First-principles data

According to DFT-HSE06, substitutional silicon on the hafnium site next to substitutional carbon on the oxygen site in m-hafnium(IV) oxide (on O bonded to 4 Hf at 2.20 Å on average, magnetization 1 μB per cell at charge -1 and 0 μB per cell at charge -2) (remark: one charge is never the lowest (negative U); such barriers missed their lab check, and real ones can be far lower) has a classical electron trapping barrier from configuration-coordinate potential energy curves, defect charge -1 before capture of 0.39 eV and a Marcus activation energy for electron capture by the defect in charge state -1 of 0.37 eV.
At the HISS level, fluorine in an interstitial position next to carbon in an interstitial position in diamond cubic elemental silicon [Fd-3m, no. 227] (μ_tot(q = 0) = 1 μB, μ_tot(q = -1) = 0 μB) (remark: from an extrapolated curve; such barriers missed their lab check, and real ones can be far lower) shows a hole capture barrier E_b (classical, CCD, initial charge state q = -1) of 2.19 eV.